First-principles data

crystal, case, functional, remark, result
a-HfO2 with a surface OH coverage of 6.7 per nm², "(diethylamino)trimethylsilane adsorbed, 1.19 nm² surface unit cell, gas-phase pressure of 10 Pa", transition-state theory on r²SCAN+rVV10, not checked against measurements; one patch of a glass that a learned potential made, "log10 θeq of the intact molecule at 250 °C, neglecting reactions -5.3"
a-SiO2 with a surface OH coverage of 4.1 per nm², "BCl3 adsorbed, 1.45 nm² surface unit cell, gas-phase pressure of 10 Pa", transition-state theory on ωB97M-V//r²SCAN+rVV10, not checked against measurements; one patch of a glass that a learned potential made; the slab has a lower form, "log10 θeq of the intact molecule at 250 °C, neglecting reactions -5.8"
bare Ru(0001) slab, "benzotriazole adsorbed, 1.01 nm² surface unit cell, gas-phase pressure of 10 Pa", transition-state theory on optB88-vdW//r²SCAN+rVV10, not checked against measurements, "log10 θeq of the intact molecule at 250 °C, neglecting reactions 0.0"
"amorphous Si3N4 film surface with NH2 and NH site densities of 4.3 and 4.3 nm⁻², respectively", "bis(acetylacetonato)dioxomolybdenum adsorbed on a full inhibitor layer of acetic acid (bound by AcOH + NH2* → C2H3O2* + NH3; 4.3 per nm²), 1.16 nm² surface unit cell, gas-phase pressure of 10 Pa", transition-state theory on r²SCAN+rVV10, not checked against measurements; one patch of a glass that a learned potential made; the slab has a lower form; with estimated vibrations, "log10 θeq of the intact molecule at 250 °C, neglecting reactions -5.6"
bare W(110) slab, "MoOCl4 adsorbed on a full inhibitor layer of pyridine (bound by pyridine → C5H4N* + ½ H2; 4.7 per nm²), less one molecule per cell,, 1.48 nm² surface unit cell, gas-phase pressure of 10 Pa", transition-state theory on rev-vdW-DF2//r²SCAN+rVV10, "not checked against measurements; the inhibitors move aside, over an unknown barrier; with estimated vibrations", "log10 θeq of the intact molecule at 400 °C, neglecting reactions 0.0"
a-Al2O3 with a surface OH coverage of 7.2 per nm², "Mo(CO)6 adsorbed on a full inhibitor layer of ethanethiol (bound by EtSH + OH* → C2H5S* + H2O; 4.5 per nm²), 1.11 nm² surface unit cell, gas-phase pressure of 10 Pa", transition-state theory on HSE06-D3(BJ)//r²SCAN+rVV10, not checked against measurements; one patch of a glass that a learned potential made; the slab has a lower form; with estimated vibrations, "log10 θeq of the intact molecule at 250 °C, neglecting reactions -8.1"
clean (100) surface of TiN, "MoCl5 adsorbed on a full inhibitor layer of butanethiol (bound by BuSH → C4H9S* + ½ H2; 5.6 per nm²), less one molecule per cell,, 1.78 nm² surface unit cell, gas-phase pressure of 10 Pa", transition-state theory on optB88-vdW//r²SCAN+rVV10, "not checked against measurements; the adsorbed precursor is ionized, so this holds only at about one per cell; the reference layer relaxed to a lower form; with estimated vibrations", "log10 θeq of the intact molecule at 400 °C, neglecting reactions -5.3"